{"formula": "half-Heusler TiIrAs", "xc": "MS0", "formation energy [eV atom⁻¹]": -0.93}
{"formula": "Ca2AgSn", "sg": "P4/mmm", "xc": "OFR2", "formation energy [eV atom⁻¹]": -0.47}
{"formula": "TiTa₂Mo₅", "sg": "I4/mmm", "xc": "PET-OMat-S (machine-learned potential)", "formation energy [eV atom⁻¹]": -0.13}
{"formula": "BaAgSn", "sg": "Imm2", "xc": "MS1", "remark": "doubtful: it includes the strain energy of another functional's geometry", "formation energy [eV atom⁻¹]": -0.59}
{"formula": "ZrNbSn2Sb2", "sg": "P4mm", "xc": "PBEsol", "formation energy [eV atom⁻¹]": -0.38}
{"formula": "YScPdZn", "sg": "Amm2", "xc": "LDA", "remark": "doubtful: it includes the strain energy of another functional's geometry", "formation energy [eV atom⁻¹]": -0.57}
{"formula": "TaZrSi", "sg": "Fmmm", "xc": "HSE06", "formation energy [eV atom⁻¹]": -0.77}
{"formula": "YRu2RhB2", "sg": "Cmmm", "xc": "BLYP", "formation energy [eV atom⁻¹]": -0.53}
{"formula": "SrPt₂In₂", "sg": "I4/mmm", "xc": "r²SCAN+rVV10", "formation energy [eV atom⁻¹]": -0.78}
{"formula": "RbK₂TlI₄", "sg": "P2/m", "xc": "WC", "formation energy [eV atom⁻¹]": -1.40}
{"formula": "LaLuCo₂Si₂", "sg": "Imma", "xc": "HSE06", "formation energy [eV atom⁻¹]": -0.60}
{"formula": "LaPtGe₂Al", "sg": "I4mm", "xc": "SevenNet-l3i5 (machine-learned potential)", "formation energy [eV atom⁻¹]": -0.83}
{"formula": "TiNbGa₂", "sg": "P4/mmm", "xc": "PBEsol", "formation energy [eV atom⁻¹]": -0.43}
{"formula": "ordered Mg₀.₅Zn₀.₅Se", "sg": "P-4m2", "xc": "PBEsol", "formation energy [eV atom⁻¹]": -0.92}
{"formula": "LiGaF₄", "sg": "Cmmm", "xc": "RPA@r²SCAN", "formation energy [eV atom⁻¹]": -2.94}
{"formula": "ordered Cd₀.₂₅Hg₀.₂₅Zn₀.₅S", "sg": "P-42m", "xc": "HSE06", "formation energy [eV atom⁻¹]": -0.73}
{"formula": "Rb₂InBiCl₆", "sg": "R3", "xc": "r²SCAN+SOC", "remark": "doubtful: it includes the strain energy of another functional's geometry", "formation energy [eV atom⁻¹]": -1.54}
{"formula": "Sc6ZnGeN8", "sg": "P-42m", "xc": "PBEsol", "formation energy [eV atom⁻¹]": -1.28}
{"formula": "K₂CdO₂", "sg": "I4/mmm", "xc": "TM", "formation energy [eV atom⁻¹]": -1.13}
{"formula": "LaAuPdGe₂", "sg": "I-4m2", "xc": "r²SCAN+D3(BJ)-ATM", "formation energy [eV atom⁻¹]": -0.79}
{"formula": "LaBiO₂Se", "sg": "P2₁/m", "xc": "HSE06", "formation energy [eV atom⁻¹]": -2.07}
{"formula": "LaCu₂SnGe", "sg": "I4mm", "xc": "PET-OMat-S (machine-learned potential)", "formation energy [eV atom⁻¹]": -0.50}
{"formula": "Ga₃PAsSb", "sg": "P3m1", "xc": "r2SCAN", "formation energy [eV atom⁻¹]": -0.34}
{"formula": "Ba₄CuAuO₄Cl₂", "sg": "C2/m", "xc": "revTPSS", "remark": "doubtful: it includes the strain energy of another functional's geometry", "formation energy [eV atom⁻¹]": -2.09}
{"formula": "Cu₃Al", "sg": "P6₃/mmc", "xc": "HSE06", "remark": "doubtful: it includes the strain energy of another functional's geometry", "formation energy [eV atom⁻¹]": -0.18, "experimental value": "Cu3Al (phase not stated): formation enthalpy = -16.8 kcal/mol (298 K)"}
{"formula": "YCuMnGe₂", "sg": "I-4m2", "xc": "N12", "formation energy [eV atom⁻¹]": -0.55}
{"formula": "NbRu₃Al₂", "sg": "Cmmm", "xc": "PET-OMat-S (machine-learned potential)", "formation energy [eV atom⁻¹]": -0.61}
{"formula": "Sc₄RuIr₃", "sg": "Im-3m", "xc": "revTPSS", "remark": "doubtful: it includes the strain energy of another functional's geometry", "formation energy [eV atom⁻¹]": -0.89}
{"formula": "Cs₂ZnPbCl₆", "sg": "Fm-3m", "xc": "PET-MAD-S 1.6 (machine-learned potential)", "formation energy [eV atom⁻¹]": -1.79}
{"formula": "ordered Mg₀.₄Zn₀.₆S₀.₈Se₀.₂", "sg": "Imm2", "xc": "PET-MAD-S 1.6 (machine-learned potential)", "formation energy [eV atom⁻¹]": -1.23}
{"formula": "K2MgZnAs2", "sg": "P-4m2", "xc": "r2SCAN", "formation energy [eV atom⁻¹]": -0.72}
{"formula": "CsRbAuCl", "sg": "F-43m", "xc": "HSE06", "formation energy [eV atom⁻¹]": -1.09}